Computed values

ZnCaBr4 in Cmcm, orthorhombic by hybrid DFT (HSE06) -> calculated bandgap energy 4.61 eV
La2VN2 in C2/m by DFT (r2SCAN) -> calculated bandgap energy 0.00 eV